DFT results

According to vdW-DF2, Sr2Pd2SbAs (space group C2/m) has a mixing enthalpy with respect to P63/mmc SrPdSb and P63/mmc SrPdAs of 5.271 meV per atom.